Calculated properties

Crystal; Symmetry; Theory; Remark; Excess enthalpy over a mechanical mixture of P-43m BeCd3S4 and P-43m BeZn3S4 [meV per atom]
BeZnCd2S4; P-42m; PBEsol+D3(BJ); doubtful: the cell and its end members may not have kept one structure; 13.12